Mn3Sn (0001) in P63/mmc (6.4 Å film) was studied in GGA-PBEsol, where its surface energy equals 2.0 J/m².
Within GGA-PBEsol, AlMoNiTa (110) in F-43m (4.3 Å film) is found to have a work function of 4.5 eV.
Within GGA-PBEsol, GaRh2SiY in P4/nmm is found to have a volume of 17 Å³ per atom.
Vanadium on the molybdenum site in La2MoO6 in I41/acd (1 in 4) was studied in HSE06 hybrid DFT (remark: doubtful: the cell isn't fully relaxed), where its substitution energy equals 1.2 eV.
AlPdRhZn (110) in P4mm (10.7 Å film) was studied in r2SCAN meta-GGA, where its mean distance to the nearest neighbour equals 2.541 Å, its distance between the film's outermost nuclei equals 8.716 Å and its shortest distance between two atoms equals 2.453 Å.
As4W5 (110) in I4/m (6.8 Å film) was studied in r2SCAN meta-GGA, where its density of states within about 0.2 eV of the Fermi level equals 0.609 states/eV per atom.
NbPtSeSn2Te7 in Pm was studied in DFT-LDA (remark: doubtful: it includes the strain energy of another functional's geometry), where its formation energy equals -0.2 eV per atom.
Within r2SCAN meta-GGA, a neutral Cs vacancy in Cs2AuAs in Cmcm (32-atom cell, from the pure elements) is found to have a formation energy of 1.2 eV.
A (11-20) film of Ba3Au (about 14 Å thick, with Pd for the outermost Au) was studied in GGA-PBEsol, where its work function equals 2.4 eV.
Ga_Al (site 2 of 2) in Ag3Al2Cu in P3m1 (1 in 8) was studied in GGA-PBEsol, where its density of states within about 0.4 eV of the Fermi level equals 0.293 states/eV per atom.
Au2In (101) in I4/mcm (13.6 Å film) was studied in HSE12s, where its calculated band gap equals 0.0 eV.
Within r2SCAN meta-GGA, neutral V_Ni (site 3 of 4) in Ca3InNi8 in R3m (36-atom cell) is found to have a mean outward shift of the defect site's first shell of neighbours of 0.065 Å and a largest shift of a host atom of 0.163 Å.
AgTi2 in I4/mmm was studied in DFT-LDA, where its calculated band gap equals 0.0 eV.
Au_Co in CoTa2 in I4/mcm (1 in 8) was studied in r2SCAN meta-GGA, where its density of states within about 0.4 eV of the Fermi level equals 0.843 states/eV per atom.
Within r2SCAN meta-GGA, As_Ge (site 3 of 3) in Ge3Si8Sn3 in R3m (1 in 9) is found to have a lattice constant a of 4.065 Å, a lattice constant c of 69.36 Å, a mean distance from the doped site to its 4 nearest neighbours of 2.481 Å and a change in volume per atom of 0.052 %.
Within r²SCAN+SOC, Si substituting for Ga in Mg2RhGa in P63/mmc (1 in 8) is found to have a density of states within about 0.4 eV of the Fermi level of 0.479 states/eV per atom.
Within r2SCAN meta-GGA, α-AlH4Na (101) (4.5 Å film) is found to have an ionization energy of 6.7 eV.
Rh4ScZnZr2 (11-20) in R-3m (4.5 Å film) was studied in HSE06 hybrid DFT, where its calculated band gap equals 0.0 eV.
Within HSE06 hybrid DFT, the (110) surface of Nb5IrRh4 in P4/mmm (6.0 Å film) is found to have a work function of 4.4 eV.
Within GGA-PBEsol, Au2Ba3Ge4 in C2/m (remark: without LO-TO splitting) is found to have a highest zone-center phonon of 216 cm⁻¹.
Within r²SCAN+SOC, neutral V_In (site 2 of 2) in AuIn3Mg12 in P4/mmm (32-atom cell) is found to have a density of states within about 0.4 eV of the Fermi level of 0.393 states/eV per atom.
Neutral V_Ti in Al6Ti in C2/m (56-atom cell) was studied in vdW-DF3-opt2, where its density of states within about 0.4 eV of the Fermi level equals 0.612 states/eV per atom.
The (101) surface of VMn5Ga4 in P4/mmm (11.1 Å film) was studied in r2SCAN meta-GGA (remark: doubtful), where its calculated band gap equals 0.0 eV.
Within r2SCAN meta-GGA, Al2HgSe2Te2 in P1 (remark: doubtful) is found to have a hole mass (harmonic mean over directions) of 0.888 m_e.
Within r²SCAN+SOC, Se substituting for Mo in MoP2 in Cmc21 (1 in 12) (remark: doubtful: it includes the strain energy of another functional's geometry) is found to have a substitution energy of 4.7 eV.
As_S (next to 2 Sn and 1 Zr) in S8Sn2TiZr in P2/m (1 in 16) was studied in SOGGA11, where its density of states within about 0.4 eV of the Fermi level equals 0.265 states/eV per atom.
Ba3Cu4O6Sr in P1 was studied in r2SCAN meta-GGA, where its electron effective mass equals 0.88 electron masses.
Al_Pt in PtS3SeSn in C2/m (1 in 8) was studied in HSE06 hybrid DFT, where its calculated widest gap near the Fermi level equals 1.553 eV and its calculated gap between filled and empty levels equals 0.000 eV.
Ir8Ni in I4/mmm was studied in N12, where its volume equals 14 Å³ per atom.
Within r²SCAN+D3(BJ), a neutral B vacancy in CaCuBN in P4/nmm (32-atom cell, from the pure elements) is found to have a formation energy of 2.7 eV.
K2PbSeTe (010) in P21/m (13.5 Å film) was studied in r2SCAN meta-GGA, where its ionization energy equals 4.1 eV.
Neutral V_Hf in AgAuHf in P4/nmm (24-atom cell, from the pure elements) was studied in HSE06 hybrid DFT (remark: doubtful: it includes the strain energy of another functional's geometry), where its formation energy equals 3.3 eV.